First-principles data

Q: What does HSE06 on r2SCAN geometries give for an O atom (bonded to 2 In and 2 Zn; 2.69 Å from the defect) at an O vacancy (charge +2; the missing O was bonded to 1 In and 2 Ga; nearest metals Ga at 1.9 Å, Ga at 2.2 Å, In at 2.3 Å, Zn at 2.8 Å and Zn at 2.9 Å) in a-InGaZnO4 (remark: such values missed their lab check; a learned potential made the glass)?
A: The C_Q(¹⁷O) is -3.13 MHz.